Simulation summary

Compound  System  Functional  Remark  ²H quadrupole coupling C_Q (eQV_zz/h) [MHz]  EFG asymmetry parameter η
InGaZnO4 in a low-density amorphous state at 5.24 g/cm³  H atom (of a hydroxyl; nearest O at 1.005 and 1.59 Å; its O has Zn at 1.91 Å (which has 4 O), Zn at 2.03 Å (4 O)) at interstitial H (charge -1; as a hydroxyl; nearest metals Zn at 2.4 Å, Zn at 2.4 Å, Ga at 2.6 Å, In at 2.9 Å and In at 3.5 Å)  HSE06 on r²SCAN geometries  such values missed their lab check, which had only other elements; a learned potential made the glass; it may ionize in a larger cell; metals trap two of the electrons, and in HSE06 such forms are almost never as stable as charge +1  0.184  0.06